PBEsol on HSE06 geometries predicts that a substitutional Ti impurity at the La site in hexagonal La<sub>2</sub>O<sub>3</sub> (0 charge state, S = 1/2, symmetry close to Cs) has a total net spin on lanthanum atoms of 0.10 electrons, a total net spin on oxygen atoms of 0.14 electrons and a total net spin on titanium atoms of 0.76 electrons.